Relaxed structures from a DFT study of F at the Σ11 (113)[1-10] symmetric tilt grain boundary in fcc Al

They can include metastable forms and reference structures, such as a clean host or a free molecule. Learned potentials proposed many of the starting structures, and made any amorphous part.

A periodic cell (153 Al and 1 F atoms), relaxed in r2SCAN with the first 21 atoms held:
154
Lattice="9.8863 4.6841 0 0 9.3683 0 0 0 26.8784" pbc="T T T"
Al 2.118 2.366 0
Al 4.943 2.366 0
Al 0.706 7.05 0
Al 3.531 7.05 0
Al 6.355 7.05 0
Al 9.18 7.05 0
Al 7.768 11.734 0
Al 2.118 4.904 1.335
Al 4.943 4.904 1.335
Al 7.768 4.904 1.335
Al 0.706 9.588 1.335
Al 3.531 9.588 1.335
Al 6.355 9.588 1.335
Al 9.18 9.588 1.335
Al 2.118 4.904 25.543
Al 4.943 4.904 25.543
Al 7.768 4.904 25.543
Al 0.706 9.588 25.543
Al 3.531 9.588 25.543
Al 6.355 9.588 25.543
Al 9.18 9.588 25.543
Al 0.708 2.771 2.467
Al 3.531 2.772 2.468
Al 2.119 7.457 2.467
Al 4.945 7.457 2.466
Al 7.771 7.456 2.465
Al 6.355 12.143 2.469
Al 9.178 12.142 2.47
Al 0.706 5.337 3.716
Al 3.531 5.334 3.715
Al 6.355 5.338 3.716
Al 9.18 5.338 3.714
Al 2.117 10.024 3.715
Al 4.941 10.024 3.718
Al 7.768 10.023 3.717
Al 2.121 3.207 4.897
Al 4.943 3.209 4.9
Al 0.706 7.895 4.894
Al 3.531 7.893 4.897
Al 6.357 7.89 4.894
Al 9.184 7.89 4.901
Al 7.766 12.577 4.899
Al 0.712 1.082 6.128
Al 2.121 5.769 6.12
Al 4.943 5.767 6.118
Al 7.772 5.762 6.119
Al 9.181 10.449 6.121
Al 3.531 10.455 6.126
Al 6.355 10.452 6.129
Al 0.717 3.636 7.329
Al 3.536 3.64 7.323
Al 6.347 3.639 7.326
Al 2.12 8.326 7.309
Al 4.942 8.324 7.307
Al 7.769 8.317 7.308
Al 9.178 13.001 7.308
Al 0.703 6.192 8.519
Al 3.537 6.196 8.535
Al 6.361 6.191 8.521
Al 9.184 6.189 8.533
Al 7.767 10.871 8.532
Al 2.119 1.518 8.56
Al 4.946 10.886 8.559
Al 7.775 4.054 9.712
Al 0.708 8.741 9.719
Al 6.357 8.738 9.717
Al 9.178 8.735 9.714
Al 3.532 8.777 9.71
Al 2.145 4.075 9.778
Al 4.927 4.076 9.778
Al 2.107 6.629 10.92
Al 4.957 6.629 10.914
Al 0.711 1.933 10.979
Al 3.537 2.007 11.024
Al 7.786 6.61 10.953
Al 6.35 11.303 10.98
Al 9.165 11.296 10.955
Al 0.707 4.479 12.092
Al 6.352 4.476 12.088
Al 9.17 4.468 12.098
Al 7.773 9.148 12.1
Al 2.119 9.164 12.086
Al 4.944 9.16 12.083
F 3.545 5.244 13.187
Al 0.708 7.004 13.429
Al 6.383 7.006 13.423
Al 9.179 6.984 13.432
Al 3.541 7.094 13.39
Al 7.795 11.667 13.432
Al 2.11 2.267 13.455
Al 4.978 11.634 13.455
Al 3.549 4.331 14.75
Al 0.726 4.427 14.758
Al 6.379 4.427 14.755
Al 9.197 4.443 14.767
Al 2.138 9.139 14.767
Al 4.969 9.139 14.767
Al 7.798 9.127 14.767
Al 0.712 1.893 15.908
Al 3.546 1.867 15.94
Al 2.146 6.567 15.893
Al 4.949 6.569 15.892
Al 7.776 6.578 15.898
Al 6.383 11.256 15.908
Al 9.209 11.261 15.898
Al 0.727 8.701 17.147
Al 6.371 8.701 17.148
Al 2.137 4.007 17.15
Al 4.959 4.01 17.151
Al 7.789 4.017 17.152
Al 3.548 8.696 17.158
Al 9.197 8.701 17.151
Al 2.13 1.465 18.343
Al 0.723 6.15 18.327
Al 3.543 6.147 18.34
Al 6.367 6.152 18.329
Al 9.19 6.154 18.335
Al 4.963 10.83 18.346
Al 7.785 10.837 18.336
Al 0.716 3.601 19.561
Al 3.541 3.597 19.563
Al 6.369 3.599 19.56
Al 2.129 8.279 19.56
Al 4.956 8.281 19.56
Al 7.779 8.286 19.563
Al 9.191 12.968 19.561
Al 2.127 5.734 20.75
Al 7.774 5.736 20.748
Al 0.712 1.049 20.75
Al 4.952 5.735 20.752
Al 3.542 10.417 20.75
Al 6.368 10.414 20.752
Al 9.189 10.42 20.752
Al 2.122 3.183 21.976
Al 4.95 3.183 21.979
Al 0.712 7.864 21.98
Al 3.538 7.864 21.976
Al 6.358 7.866 21.977
Al 9.184 7.866 21.977
Al 7.777 12.549 21.978
Al 0.705 5.321 23.159
Al 3.534 5.322 23.157
Al 6.357 5.321 23.159
Al 9.181 5.321 23.157
Al 2.121 10.003 23.157
Al 4.947 10.003 23.158
Al 7.77 10.004 23.157
Al 0.708 2.766 24.413
Al 3.534 2.765 24.413
Al 2.121 7.447 24.412
Al 4.945 7.449 24.41
Al 7.768 7.449 24.411
Al 6.359 12.133 24.412
Al 9.184 12.133 24.412

A periodic cell (153 Al and 1 F atoms), relaxed in r2SCAN with the first 21 atoms held:
154
Lattice="9.8863 4.6841 0 0 9.3683 0 0 0 26.8784" pbc="T T T"
Al 2.118 2.366 0
Al 4.943 2.366 0
Al 0.706 7.05 0
Al 3.531 7.05 0
Al 6.355 7.05 0
Al 9.18 7.05 0
Al 7.768 11.734 0
Al 2.118 4.904 1.335
Al 4.943 4.904 1.335
Al 7.768 4.904 1.335
Al 0.706 9.588 1.335
Al 3.531 9.588 1.335
Al 6.355 9.588 1.335
Al 9.18 9.588 1.335
Al 2.118 4.904 25.543
Al 4.943 4.904 25.543
Al 7.768 4.904 25.543
Al 0.706 9.588 25.543
Al 3.531 9.588 25.543
Al 6.355 9.588 25.543
Al 9.18 9.588 25.543
Al 0.706 2.766 2.458
Al 3.532 2.768 2.462
Al 2.116 7.454 2.461
Al 4.942 7.455 2.462
Al 7.766 7.45 2.46
Al 6.355 12.138 2.462
Al 9.18 12.137 2.464
Al 0.703 5.331 3.714
Al 3.528 5.333 3.713
Al 6.355 5.33 3.708
Al 9.179 5.327 3.707
Al 2.116 10.012 3.71
Al 4.942 10.014 3.709
Al 7.766 10.018 3.712
Al 2.118 3.192 4.886
Al 4.943 3.196 4.892
Al 0.704 7.88 4.885
Al 3.529 7.881 4.884
Al 6.356 7.88 4.886
Al 9.179 7.88 4.889
Al 7.766 12.563 4.887
Al 0.704 1.063 6.107
Al 2.116 5.75 6.116
Al 4.944 5.75 6.113
Al 7.767 5.75 6.113
Al 3.532 10.432 6.112
Al 6.36 10.434 6.114
Al 9.18 10.437 6.114
Al 0.705 3.621 7.297
Al 3.528 3.616 7.293
Al 6.351 3.618 7.302
Al 2.118 8.296 7.289
Al 4.946 8.3 7.293
Al 7.768 8.303 7.305
Al 9.173 12.981 7.294
Al 2.121 1.483 8.501
Al 0.703 6.167 8.525
Al 3.531 6.164 8.525
Al 6.357 6.171 8.533
Al 9.175 6.17 8.524
Al 4.944 10.857 8.523
Al 7.762 10.857 8.531
Al 2.121 4.034 9.708
Al 4.943 4.045 9.706
Al 7.77 4.038 9.713
Al 0.692 8.705 9.685
Al 3.545 8.707 9.685
Al 6.351 8.723 9.711
Al 9.175 8.737 9.708
Al 0.691 1.93 10.903
Al 3.547 1.93 10.897
Al 2.117 6.572 10.95
Al 4.927 6.586 10.979
Al 7.751 6.604 10.959
Al 6.37 11.288 10.955
Al 9.189 11.273 10.978
Al 2.122 9.12 11.981
Al 0.713 4.434 12.109
Al 3.512 4.427 12.107
Al 6.355 4.465 12.1
Al 9.169 4.465 12.097
Al 4.951 9.15 12.095
Al 7.758 9.153 12.101
Al 4.932 2.34 13.432
Al 0.72 7.034 13.438
Al 3.535 7.035 13.438
Al 6.374 7 13.437
Al 9.206 7.027 13.44
F 2.126 10.225 13.431
Al 7.763 11.688 13.431
Al 0.732 4.437 14.766
Al 3.539 4.445 14.767
Al 6.38 4.474 14.771
Al 9.191 4.469 14.782
Al 4.966 9.159 14.778
Al 7.78 9.157 14.773
Al 2.134 9.134 14.895
Al 2.13 6.584 15.923
Al 4.945 6.597 15.897
Al 7.765 6.612 15.913
Al 6.385 11.3 15.915
Al 9.205 11.28 15.897
Al 0.699 1.934 15.972
Al 3.561 1.936 15.97
Al 2.133 4.045 17.166
Al 7.789 4.046 17.163
Al 4.964 4.057 17.164
Al 0.713 8.715 17.193
Al 3.557 8.713 17.192
Al 6.367 8.728 17.163
Al 9.19 8.739 17.167
Al 0.719 6.174 18.349
Al 6.373 6.183 18.343
Al 9.191 6.178 18.349
Al 4.963 10.863 18.349
Al 7.779 10.864 18.343
Al 2.128 1.488 18.375
Al 3.547 6.173 18.351
Al 0.716 3.621 19.579
Al 3.54 3.623 19.578
Al 6.366 3.622 19.575
Al 2.128 8.299 19.587
Al 4.96 8.302 19.579
Al 7.776 8.306 19.571
Al 9.186 12.984 19.58
Al 0.711 1.07 20.766
Al 2.129 5.749 20.761
Al 4.953 5.751 20.764
Al 7.772 5.755 20.765
Al 3.544 10.435 20.766
Al 6.367 10.436 20.762
Al 9.186 10.435 20.76
Al 2.125 3.195 21.989
Al 4.947 3.195 21.987
Al 0.709 7.88 21.989
Al 3.539 7.878 21.993
Al 6.363 7.877 21.991
Al 9.184 7.88 21.99
Al 7.771 12.565 21.985
Al 0.708 5.327 23.161
Al 3.534 5.328 23.164
Al 6.356 5.333 23.166
Al 9.179 5.33 23.165
Al 2.123 10.015 23.164
Al 4.948 10.015 23.166
Al 7.771 10.012 23.164
Al 0.707 2.769 24.418
Al 3.533 2.77 24.419
Al 2.122 7.452 24.416
Al 4.946 7.45 24.416
Al 7.771 7.451 24.418
Al 6.355 12.135 24.417
Al 9.183 12.134 24.416

A periodic cell (154 Al and 1 F atoms), relaxed in r2SCAN with the first 21 atoms held:
155
Lattice="9.8863 4.6841 0 0 9.3683 0 0 0 26.8784" pbc="T T T"
Al 2.118 2.366 0
Al 4.943 2.366 0
Al 0.706 7.05 0
Al 3.531 7.05 0
Al 6.355 7.05 0
Al 9.18 7.05 0
Al 7.768 11.734 0
Al 2.118 4.904 1.335
Al 4.943 4.904 1.335
Al 7.768 4.904 1.335
Al 0.706 9.588 1.335
Al 3.531 9.588 1.335
Al 6.355 9.588 1.335
Al 9.18 9.588 1.335
Al 2.118 4.904 25.543
Al 4.943 4.904 25.543
Al 7.768 4.904 25.543
Al 0.706 9.588 25.543
Al 3.531 9.588 25.543
Al 6.355 9.588 25.543
Al 9.18 9.588 25.543
Al 0.707 2.769 2.46
Al 3.532 2.771 2.458
Al 2.119 7.455 2.458
Al 4.943 7.453 2.457
Al 7.769 7.453 2.457
Al 6.356 12.138 2.458
Al 9.178 12.137 2.458
Al 0.704 5.333 3.708
Al 3.532 5.332 3.705
Al 6.354 5.33 3.704
Al 9.18 5.33 3.706
Al 2.119 10.014 3.705
Al 4.943 10.016 3.706
Al 7.764 10.015 3.709
Al 2.12 3.196 4.884
Al 4.94 3.197 4.879
Al 0.708 7.88 4.876
Al 3.534 7.882 4.878
Al 6.355 7.883 4.883
Al 9.178 7.88 4.885
Al 7.767 12.564 4.878
Al 0.709 1.065 6.105
Al 7.768 5.75 6.104
Al 2.124 5.75 6.104
Al 4.944 5.754 6.108
Al 3.534 10.438 6.108
Al 6.353 10.433 6.105
Al 9.179 10.433 6.103
Al 0.706 3.618 7.288
Al 3.528 3.621 7.294
Al 6.343 3.615 7.277
Al 2.129 8.303 7.274
Al 4.945 8.306 7.296
Al 7.766 8.303 7.293
Al 9.182 12.979 7.272
Al 2.121 1.493 8.52
Al 0.716 6.165 8.498
Al 3.539 6.177 8.521
Al 6.353 6.178 8.52
Al 9.184 6.169 8.503
Al 7.76 10.849 8.5
Al 4.937 10.86 8.521
Al 7.742 4.027 9.642
Al 0.737 8.712 9.642
Al 2.121 4.046 9.704
Al 4.939 4.045 9.708
Al 3.539 8.729 9.704
Al 6.355 8.733 9.707
Al 9.182 8.719 9.684
Al 0.705 1.934 10.923
Al 2.128 6.614 10.948
Al 7.775 6.618 10.931
Al 9.181 11.233 10.885
Al 6.343 11.296 10.95
Al 3.53 1.922 10.956
Al 4.947 6.607 10.961
Al 9.182 13.686 11.886
Al 0.727 4.519 12.079
Al 3.53 4.469 12.099
Al 6.351 4.465 12.089
Al 2.124 9.148 12.087
Al 4.94 9.157 12.099
Al 7.748 9.201 12.086
Al 2.141 2.345 13.435
F 9.193 5.364 13.434
Al 0.725 7.028 13.436
Al 3.547 7.006 13.435
Al 6.359 7.028 13.442
Al 9.192 7.31 13.434
Al 4.948 11.69 13.433
Al 7.771 11.71 13.436
Al 0.743 4.521 14.788
Al 3.553 4.474 14.774
Al 6.368 4.47 14.789
Al 2.142 9.155 14.785
Al 4.962 9.158 14.774
Al 7.767 9.204 14.793
Al 9.195 13.694 14.992
Al 0.722 1.94 15.943
Al 3.543 1.93 15.915
Al 2.142 6.618 15.924
Al 4.96 6.613 15.915
Al 7.78 6.623 15.942
Al 6.361 11.303 15.924
Al 9.194 11.238 15.986
Al 4.952 4.05 17.17
Al 7.756 4.031 17.235
Al 2.136 4.052 17.169
Al 0.747 8.717 17.235
Al 3.553 8.733 17.17
Al 6.37 8.735 17.171
Al 9.195 8.724 17.192
Al 2.135 1.499 18.354
Al 0.727 6.17 18.375
Al 3.547 6.182 18.353
Al 6.364 6.182 18.355
Al 9.189 6.172 18.375
Al 4.951 10.866 18.353
Al 7.772 10.855 18.375
Al 0.717 3.618 19.584
Al 3.539 3.626 19.582
Al 6.351 3.62 19.598
Al 2.141 8.302 19.597
Al 4.952 8.308 19.579
Al 7.775 8.301 19.584
Al 9.188 12.982 19.603
Al 0.717 1.067 20.771
Al 2.131 5.749 20.772
Al 4.949 5.755 20.771
Al 7.773 5.752 20.771
Al 3.54 10.438 20.768
Al 6.359 10.434 20.769
Al 9.19 10.433 20.772
Al 2.121 3.193 21.993
Al 4.944 3.196 21.995
Al 0.714 7.878 21.998
Al 3.541 7.878 21.997
Al 6.36 7.878 21.995
Al 9.186 7.878 21.992
Al 7.769 12.563 21.996
Al 0.711 5.328 23.167
Al 3.534 5.331 23.169
Al 6.355 5.331 23.17
Al 9.182 5.332 23.167
Al 2.122 10.015 23.17
Al 4.944 10.013 23.168
Al 7.769 10.012 23.166
Al 0.707 2.77 24.42
Al 3.531 2.768 24.421
Al 2.122 7.451 24.42
Al 4.947 7.451 24.421
Al 7.769 7.452 24.421
Al 6.357 12.137 24.421
Al 9.183 12.136 24.42

A periodic cell (153 Al and 1 F atoms), relaxed in r2SCAN with the first 21 atoms held:
154
Lattice="9.8863 4.6841 0 0 9.3683 0 0 0 26.8784" pbc="T T T"
Al 2.118 2.366 0
Al 4.943 2.366 0
Al 0.706 7.05 0
Al 3.531 7.05 0
Al 6.355 7.05 0
Al 9.18 7.05 0
Al 7.768 11.734 0
Al 2.118 4.904 1.335
Al 4.943 4.904 1.335
Al 7.768 4.904 1.335
Al 0.706 9.588 1.335
Al 3.531 9.588 1.335
Al 6.355 9.588 1.335
Al 9.18 9.588 1.335
Al 2.118 4.904 25.543
Al 4.943 4.904 25.543
Al 7.768 4.904 25.543
Al 0.706 9.588 25.543
Al 3.531 9.588 25.543
Al 6.355 9.588 25.543
Al 9.18 9.588 25.543
Al 0.698 2.766 2.453
Al 3.534 2.768 2.452
Al 4.943 7.449 2.468
Al 2.119 7.451 2.47
Al 7.763 7.454 2.465
Al 6.361 12.141 2.462
Al 9.179 12.141 2.466
Al 0.703 5.33 3.719
Al 3.53 5.329 3.718
Al 6.347 5.329 3.725
Al 9.174 5.331 3.717
Al 2.115 10.005 3.702
Al 4.949 10.007 3.71
Al 7.771 10.015 3.717
Al 2.107 3.182 4.855
Al 4.954 3.186 4.871
Al 0.711 7.884 4.901
Al 3.534 7.871 4.902
Al 6.354 7.875 4.909
Al 9.175 7.88 4.905
Al 7.77 12.569 4.907
Al 0.69 1.069 6.116
Al 2.124 5.75 6.137
Al 7.748 5.745 6.141
Al 3.541 10.414 6.097
Al 6.366 10.443 6.125
Al 9.182 10.442 6.125
Al 4.921 5.745 6.15
Al 3.504 3.537 7.209
Al 0.705 3.618 7.314
Al 6.345 3.612 7.34
Al 4.958 8.338 7.314
Al 7.766 8.298 7.323
Al 2.113 8.359 7.31
Al 9.188 12.984 7.324
Al 2.123 1.514 8.55
Al 9.185 6.173 8.541
Al 3.508 6.337 8.542
Al 4.963 10.871 8.55
Al 0.718 6.185 8.56
Al 6.346 6.162 8.569
Al 7.787 10.855 8.554
F 3.412 4.44 8.932
Al 7.824 4.041 9.745
Al 0.736 8.743 9.729
Al 6.403 8.73 9.737
Al 9.264 8.727 9.721
Al 3.57 8.78 9.736
Al 5.063 3.98 9.857
Al 0.768 1.943 10.952
Al 3.564 1.929 11
Al 2.144 6.615 10.984
Al 4.98 6.606 10.982
Al 7.805 6.614 10.978
Al 6.429 11.261 11.016
Al 9.229 11.284 10.988
Al 0.803 4.459 12.045
Al 3.56 4.468 12.128
Al 9.243 4.493 12.112
Al 2.158 9.149 12.11
Al 7.837 9.14 12.121
Al 4.988 9.156 12.111
Al 6.441 4.48 12.16
Al 2.158 2.323 13.442
Al 0.739 7.012 13.441
Al 9.23 7.014 13.436
Al 3.575 7.021 13.451
Al 6.396 7.009 13.452
Al 4.992 11.689 13.466
Al 7.819 11.694 13.462
Al 0.739 4.479 14.74
Al 3.566 4.478 14.781
Al 6.396 4.476 14.805
Al 9.215 4.482 14.781
Al 2.155 9.159 14.778
Al 4.977 9.159 14.778
Al 7.796 9.16 14.786
Al 0.739 1.934 15.903
Al 3.562 1.925 15.912
Al 2.148 6.609 15.909
Al 4.972 6.614 15.918
Al 7.802 6.615 15.916
Al 6.388 11.291 15.916
Al 9.213 11.293 15.91
Al 4.971 4.047 17.173
Al 7.802 4.049 17.169
Al 2.143 4.053 17.158
Al 0.737 8.732 17.162
Al 3.564 8.732 17.163
Al 6.385 8.735 17.167
Al 9.212 8.737 17.157
Al 2.142 1.499 18.341
Al 0.731 6.183 18.343
Al 3.554 6.184 18.342
Al 6.379 6.184 18.342
Al 9.204 6.185 18.343
Al 4.969 10.862 18.344
Al 7.794 10.867 18.346
Al 0.724 3.628 19.567
Al 3.548 3.626 19.573
Al 6.375 3.628 19.571
Al 2.141 8.308 19.567
Al 4.965 8.306 19.569
Al 7.787 8.311 19.568
Al 9.203 12.992 19.571
Al 0.722 1.072 20.757
Al 2.135 5.756 20.756
Al 4.958 5.754 20.756
Al 7.783 5.757 20.754
Al 3.548 10.439 20.758
Al 6.373 10.437 20.758
Al 9.196 10.438 20.756
Al 2.13 3.198 21.982
Al 4.954 3.199 21.983
Al 0.718 7.88 21.982
Al 3.544 7.88 21.979
Al 6.367 7.88 21.981
Al 9.192 7.882 21.983
Al 7.779 12.565 21.985
Al 0.714 5.33 23.16
Al 3.538 5.332 23.16
Al 6.363 5.33 23.16
Al 9.186 5.332 23.161
Al 2.125 10.017 23.163
Al 4.952 10.017 23.161
Al 7.775 10.014 23.162
Al 0.712 2.77 24.414
Al 3.536 2.769 24.414
Al 2.123 7.452 24.413
Al 4.949 7.453 24.41
Al 7.774 7.452 24.415
Al 6.36 12.137 24.415
Al 9.184 12.136 24.413

A periodic cell (153 Al and 1 F atoms), relaxed in r2SCAN with the first 21 atoms held:
154
Lattice="9.8863 4.6841 0 0 9.3683 0 0 0 26.8784" pbc="T T T"
Al 2.118 2.366 0
Al 4.943 2.366 0
Al 0.706 7.05 0
Al 3.531 7.05 0
Al 6.355 7.05 0
Al 9.18 7.05 0
Al 7.768 11.734 0
Al 2.118 4.904 1.335
Al 4.943 4.904 1.335
Al 7.768 4.904 1.335
Al 0.706 9.588 1.335
Al 3.531 9.588 1.335
Al 6.355 9.588 1.335
Al 9.18 9.588 1.335
Al 2.118 4.904 25.543
Al 4.943 4.904 25.543
Al 7.768 4.904 25.543
Al 0.706 9.588 25.543
Al 3.531 9.588 25.543
Al 6.355 9.588 25.543
Al 9.18 9.588 25.543
Al 0.709 2.765 2.46
Al 3.532 2.769 2.465
Al 2.117 7.454 2.464
Al 4.943 7.453 2.46
Al 7.769 7.454 2.463
Al 6.358 12.136 2.457
Al 9.18 12.137 2.461
Al 0.707 5.324 3.719
Al 3.529 5.327 3.713
Al 6.358 5.326 3.71
Al 9.183 5.325 3.713
Al 2.12 10.015 3.715
Al 4.944 10.016 3.709
Al 7.769 10.016 3.712
Al 2.121 3.192 4.892
Al 4.952 3.191 4.881
Al 0.708 7.871 4.896
Al 3.529 7.879 4.893
Al 6.352 7.878 4.881
Al 9.182 7.876 4.89
Al 7.777 12.559 4.892
Al 0.714 1.063 6.12
Al 2.12 5.74 6.13
Al 7.78 5.743 6.126
Al 4.956 5.75 6.111
Al 3.528 10.432 6.125
Al 6.352 10.432 6.106
Al 9.187 10.426 6.124
Al 0.713 3.612 7.324
Al 3.562 3.611 7.274
Al 6.371 3.616 7.296
Al 2.118 8.284 7.319
Al 4.934 8.3 7.295
Al 7.743 8.296 7.274
Al 9.188 12.966 7.317
Al 2.133 1.463 8.547
Al 9.179 6.147 8.541
Al 3.552 6.176 8.528
Al 6.358 6.161 8.523
Al 4.95 10.848 8.524
Al 7.749 10.861 8.528
Al 0.711 6.142 8.561
Al 2.25 4.023 9.651
Al 4.992 4.034 9.704
Al 7.788 4.022 9.727
Al 0.711 8.735 9.739
Al 3.518 8.707 9.73
Al 6.315 8.717 9.709
Al 9.057 8.708 9.653
F 0.711 3.409 10.681
Al 3.549 1.903 10.959
Al 2.116 6.57 10.984
Al 4.947 6.59 10.975
Al 7.754 6.591 10.965
Al 6.355 11.275 10.969
Al 9.188 11.256 10.982
Al 3.532 4.459 12.111
Al 6.358 4.461 12.106
Al 9.213 4.518 12.087
Al 4.945 9.139 12.107
Al 7.768 9.142 12.111
Al 2.088 9.199 12.085
Al 0.696 4.516 12.26
Al 3.529 7.026 13.435
Al 6.35 7.01 13.447
Al 4.97 11.697 13.447
Al 7.794 11.715 13.432
Al 2.132 2.325 13.464
Al 0.72 7.046 13.473
Al 9.182 7.008 13.467
Al 3.551 4.487 14.783
Al 6.379 4.486 14.773
Al 9.2 4.483 14.775
Al 2.139 9.161 14.777
Al 4.96 9.166 14.776
Al 7.792 9.171 14.784
Al 0.728 4.492 14.866
Al 0.718 1.927 15.924
Al 3.548 1.933 15.905
Al 2.144 6.629 15.926
Al 4.963 6.62 15.911
Al 7.789 6.619 15.906
Al 6.371 11.305 15.907
Al 9.192 11.313 15.926
Al 2.147 4.054 17.191
Al 4.962 4.054 17.163
Al 7.781 4.058 17.163
Al 0.725 8.741 17.172
Al 3.553 8.741 17.165
Al 6.372 8.741 17.162
Al 9.19 8.736 17.19
Al 2.135 1.503 18.347
Al 6.366 6.19 18.343
Al 9.189 6.188 18.345
Al 4.958 10.874 18.344
Al 7.777 10.873 18.349
Al 0.72 6.187 18.354
Al 3.545 6.189 18.352
Al 0.718 3.629 19.579
Al 3.545 3.631 19.579
Al 6.365 3.632 19.57
Al 2.131 8.311 19.576
Al 4.953 8.312 19.574
Al 7.773 8.314 19.579
Al 9.191 12.996 19.574
Al 0.717 1.075 20.76
Al 2.13 5.758 20.761
Al 4.952 5.76 20.76
Al 7.774 5.76 20.758
Al 3.54 10.443 20.761
Al 6.362 10.442 20.759
Al 9.188 10.442 20.76
Al 2.125 3.201 21.988
Al 4.951 3.2 21.986
Al 0.715 7.881 21.987
Al 3.539 7.881 21.986
Al 6.361 7.883 21.988
Al 9.185 7.884 21.987
Al 7.775 12.564 21.984
Al 0.709 5.332 23.162
Al 3.533 5.334 23.163
Al 6.358 5.334 23.163
Al 9.183 5.334 23.162
Al 2.124 10.02 23.164
Al 4.948 10.017 23.164
Al 7.77 10.015 23.162
Al 0.709 2.769 24.416
Al 3.534 2.769 24.416
Al 2.122 7.455 24.415
Al 4.946 7.454 24.416
Al 7.77 7.453 24.415
Al 6.359 12.136 24.415
Al 9.183 12.137 24.417

A periodic cell (154 Al and 1 F atoms), relaxed in r2SCAN with the first 21 atoms held:
155
Lattice="9.8863 4.6841 0 0 9.3683 0 0 0 26.8784" pbc="T T T"
Al 2.118 2.366 0
Al 4.943 2.366 0
Al 0.706 7.05 0
Al 3.531 7.05 0
Al 6.355 7.05 0
Al 9.18 7.05 0
Al 7.768 11.734 0
Al 2.118 4.904 1.335
Al 4.943 4.904 1.335
Al 7.768 4.904 1.335
Al 0.706 9.588 1.335
Al 3.531 9.588 1.335
Al 6.355 9.588 1.335
Al 9.18 9.588 1.335
Al 2.118 4.904 25.543
Al 4.943 4.904 25.543
Al 7.768 4.904 25.543
Al 0.706 9.588 25.543
Al 3.531 9.588 25.543
Al 6.355 9.588 25.543
Al 9.18 9.588 25.543
Al 0.708 2.771 2.458
Al 3.528 2.77 2.459
Al 2.118 7.458 2.463
Al 4.942 7.458 2.461
Al 7.768 7.457 2.459
Al 6.356 12.142 2.457
Al 9.182 12.14 2.459
Al 0.705 5.338 3.709
Al 3.529 5.335 3.708
Al 6.356 5.334 3.707
Al 9.181 5.336 3.705
Al 2.118 10.02 3.705
Al 4.941 10.02 3.708
Al 7.764 10.021 3.706
Al 2.118 3.203 4.885
Al 4.943 3.203 4.886
Al 0.707 7.888 4.885
Al 3.53 7.889 4.887
Al 6.352 7.889 4.885
Al 9.178 7.886 4.881
Al 7.771 12.572 4.881
Al 0.708 1.075 6.106
Al 2.118 5.762 6.11
Al 4.941 5.761 6.109
Al 7.766 5.757 6.105
Al 3.529 10.443 6.107
Al 6.355 10.445 6.105
Al 9.184 10.443 6.104
Al 0.701 3.631 7.292
Al 3.53 3.629 7.293
Al 6.354 3.631 7.292
Al 2.114 8.317 7.299
Al 4.938 8.317 7.298
Al 7.763 8.314 7.288
Al 9.179 12.997 7.289
Al 2.115 1.499 8.516
Al 0.708 6.185 8.515
Al 3.526 6.189 8.52
Al 6.35 6.185 8.514
Al 9.167 6.186 8.499
Al 4.941 10.87 8.514
Al 7.776 10.87 8.497
Al 2.114 4.06 9.694
Al 4.941 4.057 9.694
Al 7.776 4.058 9.692
Al 0.708 8.737 9.702
Al 3.528 8.743 9.71
Al 6.352 8.735 9.701
Al 9.167 8.744 9.69
Al 0.656 1.927 10.883
Al 3.535 1.955 10.939
Al 7.747 6.611 10.941
Al 6.401 11.296 10.877
Al 9.196 11.299 10.938
Al 2.119 6.612 10.954
Al 4.937 6.61 10.952
Al 0.681 4.482 12.076
Al 3.526 4.497 12.086
Al 6.361 4.472 12.072
Al 9.18 4.478 12.085
Al 2.109 9.174 12.09
Al 4.945 9.167 12.089
Al 7.754 9.168 12.085
Al 1.881 2.287 13.281
Al 5.217 11.623 13.289
Al 0.748 6.998 13.429
Al 6.334 6.993 13.426
Al 9.087 6.999 13.413
Al 3.54 7.101 13.406
Al 7.887 11.689 13.416
F 3.552 2.34 14.254
Al 0.754 4.461 14.757
Al 6.352 4.462 14.752
Al 9.171 4.454 14.766
Al 3.546 4.745 14.774
Al 2.094 9.115 14.795
Al 5.006 9.114 14.794
Al 7.818 9.137 14.767
Al 0.715 1.896 15.896
Al 7.787 6.59 15.906
Al 6.377 11.264 15.9
Al 9.194 11.277 15.908
Al 2.104 6.652 15.952
Al 4.986 6.651 15.952
Al 3.543 1.806 16.139
Al 2.149 4.013 17.124
Al 4.945 4.014 17.123
Al 7.76 4.028 17.15
Al 0.692 8.725 17.185
Al 3.544 8.695 17.206
Al 6.4 8.72 17.184
Al 9.221 8.712 17.152
Al 0.721 6.162 18.349
Al 6.367 6.162 18.349
Al 9.183 6.169 18.343
Al 7.792 10.853 18.346
Al 2.102 1.461 18.408
Al 3.543 6.146 18.351
Al 4.985 10.832 18.41
Al 0.717 3.608 19.567
Al 3.538 3.602 19.569
Al 6.365 3.609 19.567
Al 2.125 8.282 19.591
Al 4.957 8.281 19.589
Al 7.784 8.295 19.576
Al 9.184 12.976 19.576
Al 0.703 1.056 20.778
Al 2.128 5.731 20.759
Al 4.951 5.734 20.76
Al 7.775 5.744 20.764
Al 3.539 10.419 20.781
Al 6.375 10.421 20.777
Al 9.19 10.428 20.762
Al 2.123 3.186 21.986
Al 4.948 3.187 21.987
Al 0.708 7.868 21.988
Al 3.538 7.867 21.989
Al 6.364 7.868 21.99
Al 9.185 7.873 21.991
Al 7.771 12.556 21.988
Al 0.71 5.321 23.165
Al 3.534 5.322 23.163
Al 6.353 5.325 23.165
Al 9.177 5.326 23.169
Al 2.116 10.008 23.165
Al 4.948 10.006 23.168
Al 7.775 10.008 23.168
Al 0.706 2.766 24.418
Al 3.534 2.768 24.416
Al 2.121 7.446 24.414
Al 4.947 7.448 24.415
Al 7.769 7.449 24.418
Al 6.357 12.134 24.418
Al 9.181 12.132 24.416
